ωB97M-V//ωB97X-D3(BJ) predicts that the gas-phase dissociative electron attachment e⁻ + TiCp(OH)3 → Ti(OH)3⁻ + Cp (remark: not checked against measurements) has a 0 K thermochemical threshold energy of 2.60 eV.
PBEsol ΔSCF on r2SCAN+rVV10 geometries gives a C atom (bonded to 3 H and C; one of 2 alike) of intact adsorbed acetone on bare, unpassivated (110) RuAl (at a coverage of 1.00/nm²) (remark: not checked against measurements) a core-level C 1s binding-energy shift (relative to C bonded to 3 H and C in gaseous acetone, after adding the adsorbate-free surface's work function) of -1.82 eV.
r²SCAN gives Al-site Mg in L12 scandium trialuminide [Pm-3m] (remark: not checked against measurements) a V_rel of 6.0 Å³, a minimum dE_f/dε over defect orientations for biaxial tensile strain in the (001) plane of -58 meV/%, a maximum dE_f/dε over defect orientations for biaxial tensile strain in the (001) plane of -55 meV/%, a strain sensitivity of the defect formation energy under [100] uniaxial tensile stress, signed minimum over orientations of -24 meV/% and a highest slope of formation energy vs. tensile strain among defect orientations, uniaxial stress along [100] of -21 meV/%.
GGA-PBEsol predicts that silver grain-boundary diffusion along the CSL Σ5 (310)[001] symmetric tilt boundary in face-centred cubic copper (remark: the same calculation in r2SCAN missed its lab check) has a relative energy of substitutional Ag, referenced to the most stable Ag state there of 0.00 eV, an energy of the Ag–vacancy pair on the Cu lattice sites above the Ag ground-state configuration there of 0.61 eV and an energy of interstitial or interstitialcy Ag above the most favourable Ag configuration there of 0.26 eV.